Calculated properties

We ran GGA-PBEsol on Ti3Cr2Si2C7 (space group R3m) (lattice fixed to that of Ti3Mo2Si2C7) and found that its density of states within about 0.4 eV of the Fermi level is 0.295 states/eV per atom, its spin polarisation near the Fermi level is 40.70 % and its largest spin moment on one atom is 1.609 μB.
We ran r2SCAN meta-GGA on CaTi2Cu3 (space group P4/mmm) and found that its net moment is 0.31 μB/atom.
We ran GGA-PBEsol on CaZn3O4 (space group R-3m) (remark: without LO-TO splitting) and found that its top optical phonon is 538 cm-1.
When K2CdSnS4 (space group I-4) (at 2 GPa) is calculated with optB88-vdW, the volume is 26.8 Å³/atom.